Calculated properties

Formula & System & Method & Remark & Result \\
\hline
amorphous InZnO_x (In/Zn = 1/3) & O atom (of a hydroxyl; neighbours Zn at 1.94 Å (which has 4 O), Zn at 1.97 Å (4 O), Zn at 2.09 Å (4 O); H at 1.015 Å; 1.02 Å from the defect) at interstitial H (charge +1; as a hydroxyl; nearest metals Zn at 2.4 Å, Zn at 2.5 Å, Zn at 2.5 Å, Zn at 2.5 Å and In at 2.6 Å) & HSE06 on r2SCAN geometries & such values missed their lab check; a learned potential made the glass & electric quadrupole coupling constant C_Q of the O-17 nucleus -3.82 MHz; η (EFG) 0.53 \\
amorphous In-Ga-Zn-O (In:Ga:Zn = 1:2:1) & O atom (bonded to 1 In and 2 Ga at 1.81 to 2.20 Å), no defects, quench #4 & LAK on r2SCAN geometries & such values missed their lab check; a learned potential made the glass & electric quadrupole coupling constant C_Q of the O-17 nucleus -3.67 MHz \\
hexafluoroacetylacetone (enol) adsorbed on bare Cu(111) & 1.14 intact molecules per nm² & rev-vdW-DF2 & - & shortest C-Cu bond length between adsorbate and surface 2.09 Å \\
Al(C2H5)3* on Al–Ni-terminated NiAl(110) with 1.8 preadsorbed Cp groups per nm² & 1.64 nm² of surface per periodic cell & RPBE//rev-vdW-DF2 & the same calculation in rev-vdW-DF2 missed its lab check on clean surfaces & surface binding energy of the adsorbate, E_b (negative if bound) 0.53 eV \\
reaction Mo((CH3)3CN)2(N(CH3)2)2* → Mo((CH3)3CN)(N(CH3)2)2* + (CH3)3CN* on Si-terminated tetragonal MoSi2(112) precovered with 15.7 Si per nm² & 1.65 nm² of surface per periodic cell & r2SCAN+rVV10//rev-vdW-DF2 & the same calculation in rev-vdW-DF2 missed its lab check on clean surfaces' barriers; the surface itself rearranges; the layer rearranges into a lower form than its reference; the search may have missed a lower arrangement of the layer; the layer is metastable; the clean surface was searched harder than the layer; only an estimate, as no saddle converged; it binds differently on the clean surface; the clean surface's value is doubtful & ΔE_a,app (covered − clean), with gas-phase reference states -0.17 eV \\
interstitial F in amorphous In-Ga-Zn-O with an In:Ga:Zn atomic ratio of 3:2:1 & E_F − E_CBM = 0, Δμ = 0 with respect to ½F2 & HISS & a learned potential made the glass; not checked against measurements & site-to-site standard deviation of the formation energy in charge state -1 0.30 eV \\
RuOF(ads) on O-precovered Ru(0001) with an O areal density of 3.9 × 10^14 cm⁻² & 1.02 nm² of surface per periodic cell & optB88-vdW//rev-vdW-DF2 & the same calculation in rev-vdW-DF2 missed its lab check on clean surfaces & surface binding energy of the adsorbate, E_b (negative if bound) -4.23 eV; ΔE_ads relative to the clean surface (positive = weaker adsorption) 0.68 eV \\
individual Co atom on a free-standing 1H-MoTe2 monolayer in which O occupies one Te site of the upper Te plane & adsorption from the upper side, 63 sheet atoms per supercell & r2SCAN+rVV10 & - & E_HOMO vs. vacuum level on the side with the atom -5.04 eV; lowest unoccupied molecular orbital (LUMO) energy with respect to the vacuum on the atom's side of the sheet -4.14 eV \\
fluorinated anatase TiO2(001), with 4.7 terminal F per nm² & surface O atom (bonded to 3 Ti; 3.4 Å below the surface's top heavy atom; one of 6 alike) & r2SCAN+rVV10 & the real surface's full reconstruction is left out & shortest O–Ti bond 1.94 Å; d_max(O–Ti) 2.02 Å \\
the aqueous oxidation of the Ge-H bond of Ge(SiH3)(OH)2-H (a cluster model of SiGe) by HO2⁻ & 3 further explicit waters, etchant at 1 mol/L, one-step oxidation & ωB97M-V/SMD//B3LYP-D4 & this method missed its lab check; probably too high, as this functional overestimates saddles with a long O-O bond & electronic energy of the transition state relative to the separated reactants (Ge-O forms, H-O forms, Ge-H breaks and O-O breaks) 45.5 kJ/mol \\
aqueous equilibrium [Hf(OH)4(H2O)2] + C2F3O2⁻ + H⁺ ⇌ [Hf(C2F3O2)(OH)3(H2O)3] & ligand, in any protonation state: trifluoroacetate & ωB97M-V/SMD//B3LYP-D4 with 12 explicit outer waters & not checked against measurements, and ωB97M-V/SMD's mean absolute error on binding constants is 1.8 log units & log10 equilibrium constant (25 °C) 7.1; standard molar Gibbs energy of reaction at 25 °C -40.4 kJ/mol \\
Zr(NEtMe)4 adsorbed on amorphous Si3N4 with 4.3 NH2 and 4.3 NH per nm² & 0.43 intact molecules per nm² & r2SCAN+rVV10 & one small patch, and a learned potential made the glass; the surface is metastable, as it has a lower form; a bond of the surface opens & shortest Zr-N bond length between adsorbate and surface 2.44 Å; shortest N-Si bond length between adsorbate and surface 1.81 Å; largest change in Zr–N bond distance upon adsorption 0.289 Å; largest change in C–N bond distance upon adsorption 0.046 Å; largest change in C–H bond distance upon adsorption -0.011 Å \\